(10-11) Ta2W surface (space group No. 164), slab thickness = 9.2 Å by DFT-HSE06 (remark: doubtful: it includes the strain energy of another functional's geometry) -> specific surface energy 3.6 J/m²